Simulation summary

We ran PBEsol on HSE06 geometries on Ca on In's site in bixbyite In2O3 (space group Ia-3) (charge 0, spin 1/2, on the In site with 6 O at a mean 2.18 Å, about C1 symmetry, nucleus: In with 6 O at 2.13 to 2.29 Å, 4.83 Å from the atom with the most spin) (remark: a lower, rearranged state exists; the isotropic part lacks core polarization) and found that its ¹¹⁵In isotropic hyperfine constant is -61.9 MHz and its axial component of the ¹¹⁵In hyperfine tensor, (A∥ − a_iso)/2 is 2.41 MHz.